Calculated properties

r²SCAN predicts that rhombohedral CaIn5O8 (R-3m, no. 166) has a calculated density of 6.26 g cm⁻³, an energy relative to competing phases of 73 meV atom⁻¹, a cohesive energy of the solid of 4.57 eV atom⁻¹ and an electronic DOS g(EF) of 0.08 per eV per atom.
Meep, on r²SCAN+rVV10 predicts that rhombohedral Sb2Te3 (R-3m) (gap: own, wavelength: 193, period: 100, width: 30, height: 150) has a WGP extinction ratio at 193 nm of 13.7 dB and a 193 nm transmittance as a wire-grid polarizer of 25 %.
HSE predicts that rhombohedral BaHgO2 (R-3m, no. 166) has a theoretical VBM–CBM gap of 3.99 eV.
r²SCAN predicts that the (010) facet of orthorhombic Sc4ZrN5 (Immm, no. 71) has a work function φ of 2.37 eV.
r²SCAN+rVV10 predicts that white phosphorus (P-1, no. 2) has a formation energy of 0.17 eV atom⁻¹. As measured, P (red, triclinic) has a formation enthalpy of -17.6 kJ/mol (298 K).
r²SCAN gives the (110) facet of monoclinic Mg3Cu4Al2 (C2/m, no. 12) a surface energy σ of 1.43 J/m².
r²SCAN predicts that monoclinic ScHf5N5 (C2/m, no. 12) has a formation energy of -1.82 eV atom⁻¹.
HSE predicts that tetragonal Ba2HfS4 (I4/mmm, no. 139) has a theoretical direct band gap of 1.78 eV.